1. BaSrHgGe (F-43m, no. 216): PET-OMAD-S (machine-learned potential) bulk modulus B_0 33 GPa
2. pyrite-type RuS2: r²SCAN+D3(BJ) bulk modulus B_0 190 GPa
3. TaCoSi (F-43m, no. 216): WC bulk modulus B_0 237 GPa
4. Ca2PtNi3 (R-3m, no. 166): DFT (PBEsol) bulk modulus B_0 118 GPa